An O atom (bonded to 2 In and 2 Zn; 2.86 Å from the defect) at an O vacancy (charge 0; the missing O was bonded to 3 In and 1 Zn; nearest metals Zn at 1.7 Å, In at 1.8 Å, In at 2.6 Å, In at 3.1 Å and In at 3.3 Å) in amorphous InGaZnO4 (cooled at 3 K/ps) was studied in r2SCAN meta-GGA (remark: such values missed their lab check; a learned potential made the glass), where its ¹⁷O quadrupole coupling C_Q (eQV_zz/h) equals 2.66 MHz and its electric field gradient asymmetry parameter equals 0.75.
Within HSE06 on r²SCAN geometries, an O atom (neighbours Ga at 1.96 Å (which has 4 O), Ga at 1.97 Å (5 O), In at 2.43 Å (6 O), In at 2.44 Å (7 O); 2.55 Å from the defect) at interstitial H (charge -1; as H on metal; nearest metals Ga at 1.7 Å, In at 1.9 Å, In at 3.0 Å, Ga at 3.0 Å and In at 3.2 Å) in a-In–Ga–Zn–O with cation ratio In:Ga:Zn = 2:1:2 (remark: such values missed their lab check; a learned potential made the glass; usually not the lowest form at this charge) is found to have a ¹⁷O quadrupole coupling C_Q (eQV_zz/h) of -3.02 MHz and an electric field gradient asymmetry parameter of 0.63.
Within HSE06 on r²SCAN geometries, an O atom (bonded to 1 In and 2 Ga; 3.77 Å from the defect) at an O vacancy (charge 0; the missing O was bonded to 3 Ga; nearest metals Ga at 1.4 Å, Ga at 1.7 Å, Ga at 2.1 Å, Ga at 3.5 Å and Ga at 3.5 Å) in a-In–Ga–Zn–O with cation ratio In:Ga:Zn = 1:3:2 (remark: such values missed their lab check; a learned potential made the glass) is found to have a ¹⁷O quadrupole coupling C_Q (eQV_zz/h) of 2.95 MHz.
Within r2SCAN meta-GGA, an O atom (bonded to 4 Ga; to 3 Ga without the defect; 2.70 Å from the defect) at an O vacancy (charge 0; the missing O was bonded to 3 Ga; nearest metals Ga at 1.2 Å, Ga at 1.9 Å, Ga at 2.5 Å, Ga at 3.3 Å and Ga at 3.4 Å) in amorphous Ga2O3 (remark: such values missed their lab check; a learned potential made the glass; includes a lasting rearrangement of the glass) is found to have a ¹⁷O quadrupole coupling C_Q (eQV_zz/h) of -3.03 MHz and an electric field gradient asymmetry parameter of 0.85.
An O atom (bonded to 4 In at 2.12 to 2.37 Å) in a-In–Ga–Zn–O with cation ratio In:Ga:Zn = 10:1:1 (quenched structure 1, no defects) was studied in LAK on r²SCAN geometries (remark: such values missed their lab check; a learned potential made the glass), where its ¹⁷O quadrupole coupling C_Q (eQV_zz/h) equals 2.44 MHz.
Within LAK on r²SCAN geometries, an O atom (bonded to 3 In and 1 Zn; 3.05 Å from the defect) at an O vacancy (charge +2; the missing O was bonded to 4 In; nearest metals In at 2.3 Å, In at 2.3 Å, In at 2.5 Å, In at 2.6 Å and Ga at 3.7 Å) in a-In–Ga–Zn–O with cation ratio In:Ga:Zn = 4:1:1 (remark: such values missed their lab check; a learned potential made the glass) is found to have a ¹⁷O quadrupole coupling C_Q (eQV_zz/h) of 3.21 MHz.
Within r²SCAN with semicore states, an O atom (bonded to 2 Ga and 1 Zn at 1.82 to 2.05 Å) in amorphous Ga-Zn-O with Ga:Zn = 1:2 (quenched structure 2, no defects) (remark: such values missed their lab check; a learned potential made the glass; the sign means little, as η is near 1) is found to have a ¹⁷O quadrupole coupling C_Q (eQV_zz/h) of 5.08 MHz.
An O atom (bonded to 2 In and 1 Ga; 3.12 Å from the defect) at an O vacancy holding one H (charge -1; as H on metal; the missing O was bonded to 3 In; nearest metals In at 1.5 Å, In at 2.2 Å, Ga at 2.5 Å, In at 2.7 Å and In at 3.5 Å) in a-In–Ga–Zn–O with cation ratio In:Ga:Zn = 3:1:2 was studied in r2SCAN meta-GGA (remark: such values missed their lab check; a learned potential made the glass; it may ionize in a larger cell; metals trap two of the electrons, and in HSE06 such forms are almost never as stable as charge +1; includes a lasting rearrangement of the glass), where its ¹⁷O quadrupole coupling C_Q (eQV_zz/h) equals 5.93 MHz and its electric field gradient asymmetry parameter equals 0.10.
Within HSE06 on r²SCAN geometries, an O atom (bonded to 4 In at 2.13 to 2.37 Å) in amorphous form of In2O3 (quenched structure 2, no defects) (remark: such values missed their lab check; a learned potential made the glass) is found to have a ¹⁷O quadrupole coupling C_Q (eQV_zz/h) of 1.14 MHz.
Within HSE06 on r²SCAN geometries, an O atom (neighbours Ga at 1.91 Å (which has 3 O), Zn at 1.96 Å (4 O), Zn at 2.02 Å (4 O), Zn at 2.05 Å (4 O); 2.48 Å from the defect) at an O vacancy (charge 0; the missing O was bonded to 1 In, 1 Ga and 2 Zn; nearest metals Ga at 1.5 Å, In at 2.0 Å, Zn at 2.1 Å, Zn at 2.8 Å and Zn at 2.9 Å) in a-In–Ga–Zn–O with cation ratio In:Ga:Zn = 5:1:6 (remark: such values missed their lab check; a learned potential made the glass) is found to have a ¹⁷O quadrupole coupling C_Q (eQV_zz/h) of -1.02 MHz and an electric field gradient asymmetry parameter of 0.59.
Within r²SCAN with semicore states, an O atom (bonded to 1 In and 2 Ga at 1.81 to 2.12 Å) in amorphous In-Ga-Zn oxide (In:Ga:Zn = 2:1:1) (defect-free, quenched sample 1) (remark: such values missed their lab check; a learned potential made the glass) is found to have a ¹⁷O quadrupole coupling C_Q (eQV_zz/h) of 5.23 MHz.
An O atom (bonded to 2 Ga and 1 Zn at 1.86 to 2.06 Å) in a-In–Ga–Zn–O with cation ratio In:Ga:Zn = 1:1:4 (quenched structure 3, no defects) was studied in r2SCAN meta-GGA (remark: such values missed their lab check; a learned potential made the glass), where its ¹⁷O quadrupole coupling C_Q (eQV_zz/h) equals 4.14 MHz and its electric field gradient asymmetry parameter equals 0.60.